{"compound": "monoclinic zirconium dioxide", "system": "Cl_O-Si_Zr complex, O site (3 × Zr, 2.05–2.16 Å), q = -1", "method": "DFT-r2SCAN", "remark": "such values missed their lab check, which had only other elements", "defect-induced change in the 3d binding energy of one zirconium atom 2.8 Å from the center of the defect (initial-state model, relative to the perfect crystal) [eV]": -0.06, "defect-induced change in the 3d binding energy of one zirconium atom 3.4 Å from the center of the defect (initial-state model, relative to the perfect crystal) [eV]": 0.03, "defect-induced change in the 3d binding energy of one zirconium atom 3.5 Å from the center of the defect (initial-state model, relative to the perfect crystal) [eV]": -0.44, "defect-induced change in the 3d binding energy of one zirconium atom 3.6 Å from the center of the defect (initial-state model, relative to the perfect crystal) [eV]": -0.34, "defect-induced change in the 3d binding energy of one zirconium atom 4.1 Å from the center of the defect (initial-state model, relative to the perfect crystal) [eV]": -0.41}